HSEsol predicts that a two-dimensional structure of HfSHBr has a calculated maximum gap around the Fermi energy of 3.193 eV and a calculated occupied-unoccupied gap of 3.193 eV.

HSE gives a Zr atom occupying a Sr lattice site (Zr_Sr) in tetragonal Sr4YSe5 [I4/m, no. 87] (1 in 16) an energy of substitution of 2.65 eV.

r²SCAN predicts that a neutral Zn vacancy defect (Vac_Zn) (site 1 of 4) in monoclinic YPd4Zn8 [C2/m, no. 12] (26-atom cell) has a mean outward NN displacement Δr around the defect of -0.018 Å and a largest displacement magnitude among host-lattice atoms of 0.493 Å.

PBEsol+DMFT predicts that neutral interstitial Cu (Cu_i) in rhombohedral La2BiFeO6 [R3, no. 146] (30-atom cell) has a largest paramagnetic-state d-shell local moment at long times of 4.736 μ_B and a largest instantaneous d-shell magnetic moment of 4.761 μ_B.

HSE gives the (100) facet of monoclinic CaTi2WO8 [C2/m, no. 12] (10.5 Å film) an EA of 4.57 eV.

GGA-PBEsol gives the (0001) facet of rhombohedral MgNiO3 [R-3, no. 148] (4.5 Å film) an ionisation energy of 4.32 eV.

HSE gives the (100) surface of CoNi2Zn [I4/mmm] (7.1 Å film) (remark: doubtful: the cells may be in different spin or electronic states, so their differences needn't come from the stated change) an electronic density of states near the Fermi level (within about 0.2 eV) of 0.306 states/eV per atom, a spin polarization near the Fermi level of 18.32 % and a maximum spin magnetic moment on a single atom of 2.053 μ_B.

r²SCAN predicts that γ-trititanium pentoxide has an electronic density of states near the Fermi level (within about 0.4 eV) of 0.673 states/eV per atom.